## GaAl2NP2 (I-4m2, No. 119)
HSE06@PBE results
computed E_gap: 1.1 eV

## TiSn3S4TeSe3 (R3m)
HSEsol results
computed E_gap: 0.0 eV

## ordered BaTe0.5S0.5 (P4/mmm, No. 123)
PBE0@PBE results
computed E_gap: 3.0 eV

## chalcopyrite AgGaS2 (1 1 0) (I-42d, No. 122), film thickness 8.2 Å
PBE0@PBE results
computed E_gap: 3.4 eV
expt.: bulk AgGaS2 (I-42d): band gap 2.62 eV (298 K)

## cubic diamond (C), (1 1 0) surface plane, 8.8 Å slab, dangling bonds saturated with H
PBE0@PBE results
computed E_gap: 3.5 eV
expt.: bulk C (diamond, Fd-3m): band gap 5.48 eV (CVD)

## Ga4Te2SeS (Cm), sheet, 3 layers
PBE+D3(BJ) results
computed E_gap: 0.9 eV

## Cd2In2O5 (P-3m1, No. 164)
HSE06@PBE results
computed E_gap: 1.7 eV

## TlInV2O6 (R3)
rSCAN results
computed E_gap: 2.5 eV

## Al2CTe, (11-20) thin film, ~7 Å thick, indexed on the ordered crystal's axes
HSE06 results
computed E_gap: 1.5 eV

## W2MoS4Se2 (Cm, No. 8), nanosheet, 1L
HSE06@PBE results
computed E_gap: 2.3 eV

## ordered Ge0.25Si0.75O2 (C2/m, No. 12)
HSE06 results
computed E_gap: 5.8 eV

## wurtzite Si0.5Ge0.5 (11-20) (P6_3mc, No. 186), 11.9 Å slab, dangling bonds saturated with H
PBE results
computed E_gap: 1.2 eV
expt.: Si0.5Ge0.5 (alloy, amorphous): optical gap 1.43 eV (film, hydrogenated a-Si,Ge:H, about 50 at.% Ge, magnetron sputtered, Tauc plot)

## 3R-NbS2, nanosheet, N = 5 layers
rVV10 results
computed E_gap: 0.0 eV
expt.: bulk NbS2 (phase not stated): band gap 0 eV (a metal, no gap)

## InAlPAs (11-20) (R3m, No. 160), film thickness 6.2 Å
HSE06@PBE results
computed E_gap: 1.1 eV

## wurtzite ZnS (10-10) (P6_3mc, No. 186), film thickness 6.6 Å
r2SCAN results
computed E_gap: 2.9 eV
expt.: bulk ZnS (2H, P63mc): band gap 3.91 eV (2 K, gap at Gamma)

## In2AlP2As (Imm2, No. 44)
HSE06@PBE results
computed E_gap: 1.5 eV

## PdNiGe2 (P2_1/m, No. 11)
PBE results
computed E_gap: 0.0 eV

## lithium niobite (LiNbO2), (11-20) surface plane, film thickness 7.2 Å
HSE06 results
computed E_gap: 1.0 eV

## Y2O3 (R-3c, No. 167)
HSE06 results
computed E_gap: 6.1 eV
expt.: Y2O3 (Ia-3): band gap 5.6 eV (approximate)

## TaNi2, (110) thin film, approximately 11 Å thick, with Fe on the outermost Ni sites
LDA results
computed E_gap: 0.0 eV

## GaAl2AsSb2 (11-20) (P3m1, No. 156), film thickness 6.4 Å
PBEsol results
computed E_gap: 0.2 eV

## SiGe2N4 (0 1 0) (P2_1/m, No. 11), film thickness 7.6 Å
HSE06@PBE results
computed E_gap: 2.3 eV

## MoPtNi (1 0 0) (Imm2, No. 44), film thickness 6.7 Å
PBEsol results
computed E_gap: 0.0 eV

## ordered Ge0.5Si0.5O2 (1 1 0) (C222_1, No. 20), film thickness 15.2 Å
vdW-DF2 results
computed E_gap: 3.8 eV